First-principles data

Formula  System  Theory  Remark  Result
oxygen interstitial in low-density a-InGaZnO₄ with a density of 5.24 g cm⁻³  site where the 0 charge state forms a peroxide anion, each O coordinated to two In, at 2.15 and 2.43 Å for one O and 2.15 and 2.23 Å for the other  HSE06 (relaxed in HSE06)  a learned potential made the glass; not checked against measurements, and a related check on crystals missed; one site in one model; includes a lasting rearrangement of the glass  (0/−) CTL below the CBM 0.71 eV; (−/2−) CTL below the CBM 1.60 eV; (0/2−) CTL above the VBM 1.50 eV; (0/−) CTL above the VBM 1.94 eV; (−/2−) CTL above the VBM 1.05 eV
interstitial H in amorphous In-Zn oxide (In:Zn = 2:1)  168-atom sample no. 2  DD-PBE0  a learned potential made the glass; not checked against measurements  (+1/-1) transition level below the conduction band minimum (most stable site for each charge state, hydride only for charge -1) -1.01 eV; energy of the conduction band minimum relative to the (+1/-1) transition level, between each charge state's most favourable site -0.60 eV